First-principles data

According to rev-vdW-DF2, WSTe in P-6m2 (on the lattice of ReSTe) has a mean nearest-neighbour (NN) spacing of 2.583 Å and a ⟨d⟩ from the W site to its 6 NNs of 2.583 Å.
At the rev-vdW-DF2 level, WReS$_4$ in P$\bar{6}$m2, no. 187 shows a density of states N(E) averaged over approximately E$_F$ ± 0.2 eV of 0.542 states/eV per atom, a spin polarisation in the vicinity of the Fermi level of 14.73 % and a maximum local spin moment of 0.405 μ_B.
At the DFT-PBEsol level, Ni3In2PBr in R3m (+2% biaxial strain in the (0001) plane, other dimensions held) shows a density of states N(E) averaged over approximately E$_F$ ± 0.2 eV of 0.464 states/eV per atom, an E$_{strain}$ of 6.861 meV atom⁻¹ and an avg. in-plane stress (+ = tension) of 3.360 GPa.
According to DFT-HSE06, ordered Sn$_{0.5}$Ge$_{0.5}$O in I4mm, no. 107 (remark: doubtful: it includes the strain energy of another functional's geometry) has a ΔE relative to the P4/nmm configuration of -2.386 meV atom⁻¹.